Calculated properties

In-Ga-Zn oxide (amorphous, 2:1:3 metal atomic ratio), O atom (bonded to 2 In and 2 Zn; 2.92 Å from the defect) at an O vacancy holding one H (charge -1; as H on metal; the missing O was bonded to 1 In and 3 Zn; nearest metals Zn at 2.0 Å, Zn at 2.2 Å, In at 2.2 Å, Zn at 2.4 Å and Zn at 3.2 Å) / HSE06 on r2SCAN geometries (remark: such values missed their lab check; a learned potential made the glass; it may ionize in a larger cell; metals trap two of the electrons, and in HSE06 such forms are almost never as stable as charge +1; the sign means little, as η is near 1) / electric quadrupole coupling constant C_Q of the O-17 nucleus 2.56 MHz
Pca2₁ Hf0.5Zr0.5O2, uniform switching with polar-spacer interchange, (101) film, ε_biax = +2%, one quasirandom Hf16Zr16O64 cell / r2SCAN (remark: the same calculation in r2SCAN+rVV10 missed its lab check; another path to the same state is lower; real films switch at far lower fields) / ideal coercive field from the steepest point of the switching energy profile, forward 13.4 MV/cm / intrinsic Ec from the steepest slope of the path (backward) 12.7 MV/cm
wurtzite Al0.67Sc0.33N(0001) thin-film capacitor with its top and bottom Al(111) electrodes shorted together, 8 cation planes thick, ordered alloy with zigzag chains of the rarer cation, fcc Al strained to fit the film, abrupt single-domain model, polarized from bottom to top, with one N vacancy in the layer of cation plane 4 from the bottom, one per 55 Å², neutral cell, planes counted from the interface that the polarization points away from / r2SCAN+rVV10 (remark: not checked against measurements; an electrode reconstructed) / ΔE_band relative to EF at cation plane no. 1 (defective − defect-free) -0.17 eV / ΔE_band relative to EF at cation plane no. 2 (defective − defect-free) -0.35 eV / ΔE_band relative to EF at cation plane no. 3 (defective − defect-free) -0.57 eV / ΔE_band relative to EF at cation plane no. 4 (defective − defect-free) -0.84 eV / ΔE_band relative to EF at cation plane no. 5 (defective − defect-free) -0.51 eV / ΔE_band relative to EF at cation plane no. 6 (defective − defect-free) -0.34 eV
YAG (Y3Al5O12), Br_O / r2SCAN / unpaired electron count at charge +5 0.0 / unpaired electron count at charge +4 1 / unpaired electron count at charge +2 1 / unpaired electron count at charge +1 0.0 / unpaired electron count at charge 0 1 / local magnetic moment on the Br atom in charge state +4, within its PAW sphere 0.30 μB
polar orthorhombic HfO2 in Pca21, #29, C_O, charge +3, at a 4-fold site of O, C1 symmetry, local vibrational mode: the 2nd highest of 2, an asymmetric O-C-O stretch / r2SCAN / kinetic energy distribution (KED) fraction for the C atom in the defect 0.66 / fractional contribution to the mode's kinetic energy from the larger contributor of 2 oxygen atoms 1.40 Å from the defect's carbon 0.22 / fraction of the mode's kinetic energy on an O atom 1.40 Å from the defect's C (smaller fraction of 2 such atoms) 0.10
(V_O + 2H) defect near the interface of Al2O3 with the GaN(0001) substrate, 0.8 Å inside the a-Al2O3 layer, measured from interface 1 with the Ga-face (0001) of GaN / TASK (remark: one site in one model; the same calculation in HSE06 missed its lab check) / Et − Ev (+2/0), GaN 1.74 eV
bare (10-10)-oriented β-Si3N4 surface, surface N atom (bonded to 4 Si; 1.9 Å below the adsorbate-free surface's top heavy atom) beside intact adsorbed BCl3, at a coverage of 0.76/nm² / r2SCAN+rVV10 (remark: at best metastable, as a reacted form is lower; a bond of the surface opens) / minimum N–Si bond length 1.84 Å / longest N–Si bond length 2.07 Å
Ti2AlN in P63/mmc, #194, Sc_Al / RPBE on r2SCAN geometries (remark: not checked against measurements) / defect formation energy of dissolved Sc, chemical potentials fixed by bulk Sc and bulk Al 1.16 eV
In-Ga-Zn oxide (amorphous, 2:3:1 metal atomic ratio), O atom (neighbours Ga at 1.86 Å (which has 4 O), In at 2.10 Å (4 O), In at 2.27 Å (6 O); 3.09 Å from the defect) at an O vacancy with one H 3.0 Å away (charge 0; as H on metal; the missing O was bonded to 2 In, 1 Ga and 1 Zn; the metals nearest to the vacant site are In at 1.9 Å, In at 2.0 Å, In at 2.6 Å, In at 2.9 Å and In at 3.4 Å) / LAK on r2SCAN geometries (remark: not checked against measurements; a learned potential made the glass; the structure isn't a minimum in HSE06; this form is never the stable one in HSE06) / isotropic hyperfine interaction constant of the ¹⁷O nucleus -77.0 MHz / ¹⁷O hyperfine tensor eigenvalue closest to zero -60.0 MHz / intermediate-magnitude principal value of the ¹⁷O hyperfine tensor -61.0 MHz / largest-magnitude principal value of the ¹⁷O hyperfine tensor -109 MHz
step Si3H8* + Cl* -> SiH3SiH2SiH2* + HCl* on Si-terminated tetragonal WSi2(112) at 8.0 Cl per nm² precoverage, cell cross-section 1.24 nm^2 / harmonic transition-state theory on optB88-vdW//rev-vdW-DF2 (remark: the same calculation in rev-vdW-DF2 missed its lab check on clean surfaces' barriers; the surface itself rearranges; the layer rearranges into a lower form than its reference; the layer has a lower arrangement that the search missed; the barrier may be too high, as the path starts above the reactants' lowest state; the layer rearranges into a higher form than its reference, and a lower one may exist; may include a further rebuilding of the surface) / log10 of the forward rate constant in s⁻¹ at 200 °C, per site at unit coverages -9.9 / log10 of the forward rate constant in s⁻¹ at 300 °C, per site at unit coverages -6.2 / log10 of the forward rate constant in s⁻¹ at 400 °C, per site at unit coverages -3.5 / log₁₀(k_−1/s⁻¹), reverse step, per site with θ = 1 for each reacting adsorbate, T = 300 °C 2.2
amorphous ternary oxide containing indium and zinc in a mole ratio of 2 to 1, O atom (bonded to 2 In and 2 Zn; 3.52 Å from the defect) at an O vacancy holding one H (charge +1; as H on metal; the missing O was bonded to 3 In and 1 Zn; nearest metals In at 2.0 Å, Zn at 2.2 Å, In at 2.2 Å, In at 2.7 Å and Zn at 3.3 Å) / HSE06 on r2SCAN geometries (remark: such values missed their lab check; a learned potential made the glass) / electric quadrupole coupling constant C_Q of the O-17 nucleus 0.66 MHz
gas-phase dissociative ionization e⁻ + W(O)Et4 → WEt4 + O⁺ + 2 e⁻ / r2SCAN-D4//ωB97X-D3(BJ) (remark: not checked against measurements) / 0 K thermochemical limit for the reaction 20.27 eV